Simulation summary

Task: estimate the optB88-vdW//rev-vdW-DF2 result for the reaction Ru(CO)5* → Ru(CO)4* + CO* on Ru(0001) precovered with 10.1 O per nm² (1.59 nm² cell) (remark: the same calculation in rev-vdW-DF2 missed its lab check on clean surfaces' barriers; an adsorbed state may be short-lived).
Answer: intrinsic activation energy of the surface step, from the adsorbed reactant 0.02 eV

Q: What does ωB97X-D3(BJ) give for the reaction VCl₄(g) + Si₂Cl₆(g) → V(SiCl₃)Cl₃(g) + SiCl₄(g)?
A: The S(TS) − S(separated reactants) at 298 K and 1 bar on the doublet spin surface is -190.1 J/(mol K) and the ΔZPVE from the separated reactants to the doublet TS is 2.4 kJ/mol.

Q: What does RPBE give for rhenium cluster (n = 4) on a bare theta-phase TaN(0001) substrate with an tantalum-terminated surface (lowest-energy geometry found, no chemical reaction with the support) (remark: the same calculation in r2SCAN+rVV10 missed its lab check)?
A: The energy gain per atom on clustering of isolated adatoms (positive if clustering is favorable) is 0.07 eV, the detachment energy of one atom to an isolated adatom is 0.36 eV, the energy per metal atom referenced to the bulk phase of the metal is 0.72 eV, the cohesive energy per atom of the adsorbed cluster, including its bonding to the surface, vs. free atoms (positive = bound) is 6.32 eV and the energy to split into supported clusters of 2 and 2 atoms is 0.67 eV.

Task: estimate the PBE0-D3(BJ) on r2SCAN+rVV10 geometries result for the reaction Si-O + HBr → Si-Br + H-O of one molecule with one Si-O bond in HfSiO₄ in the amorphous state (one representative site, d(Si–O) = 1.6 Å, ∠Si–O–Si = 131°, attacked Si bound to 4 O, leaving O to 2 Si) (remark: a learned potential made the glass; the molecule splits at another bond first; the attacked bond doesn't fully break).
Answer: computed Γ–Γ gap of the periodic cell in the product configuration 5.99 eV

Q: What does LAK on r2SCAN geometries give for an O atom (bonded to 3 In and 1 Zn; 2.83 Å from the defect) at an O vacancy (charge 0; the missing O was bonded to 3 In; nearest metals In at 1.7 Å, In at 1.8 Å, In at 2.1 Å, In at 3.5 Å and In at 3.8 Å) in amorphous ternary oxide containing indium and zinc in a mole ratio of 5 to 1 (remark: such values missed their lab check; a learned potential made the glass; it may ionize in a larger cell)?
A: The ¹⁷O quadrupolar coupling constant C_Q is -2.90 MHz.

Q: What does r2SCAN+rVV10 give for the etch step (*Ge)2(*GeH)GeBr + Br2(g) → (*Ge)2GeBr2 + *GeHBr (Br2 breaking the Ge-Ge dimer bond) on Ge(100)-(2×1):H with one H per dimer atom (periodic slab with a lateral area of 1.28 nm²) (remark: its k-points omit Γ, so the gap may be too wide)?
A: The slab HOMO energy vs. vacuum before the reaction step is -5.21 eV, the energy of the lowest unoccupied state of the initial slab, referenced to vacuum is -3.82 eV, the slab HOMO energy vs. vacuum after reaction, with any gas-phase product removed is -5.44 eV and the lowest unoccupied orbital energy ε_LUMO of the slab relative to E_vac (post-step, any volatile product removed) is -3.96 eV.

Task: estimate the HSE06 result for Sn_In point defect close to the interface of amorphous Al₂O₃ on amorphous In₃GaZn₂O₈ (2.4 Å deep in the a-In₃GaZn₂O₈ layer measured from interface 1, bonded to 5 O) (remark: one site in one model).
Answer: integrated spin density in charge state +1 0.00 Bohr magnetons, Sn–O bond length, the shortest bond of the Sn atom, in charge state +1 1.951 Å and q_IAO(Sn), charge state +1 1.71 e

Task: estimate the r2SCAN+rVV10 result for Ti:ZrO₂ in the antipolar Pbca phase, 12.5 cation% Ti (εxx = εyy = -2% referred to the polar phase's (111) plane, this phase's own lowest-energy orientation, one SQS realization, Zr₂₈Ti₄O₆₄) (remark: not checked against measurements).
Answer: film energy relative to the polar orthorhombic phase (Pca2_1) film -16.7 meV per formula unit